rev-vdW-DF2 predicts that Rb$_2$GeClBr$_3$ in Immm, orthorhombic has an energy of formation of -1.58 eV per atom. DFT-LDA predicts that Zr5W in C2/m has a volume of 20.3 Å³ per atom. rVV10 gives SnHfSe$_2$Te$_2$ in C2/m, monoclinic ((100) in-plane biaxial strain of +2%) a density of states within about 0.2 eV of the Fermi level of 0.455 states/eV per atom, an energy relative to the unstrained cell of 4.525 meV/atom and a mean in-plane stress, positive in tension of 1.218 GPa. CAM-B3LYP predicts that the strontium calcium magnesium selenide SrCaMgSe$_3$ in C2/c, monoclinic (remark: without LO-TO splitting) has a top optical phonon of 250 cm⁻¹.